Computed values

At the r2SCAN+rVV10 level, CO adsorbed on bare rutile GeO2(110) (coverage 0.93 per nm², intact) shows a shortest bond from adsorbate C to surface Ge of 2.28 Å and a largest change in C-O bond length on adsorption of -0.008 Å.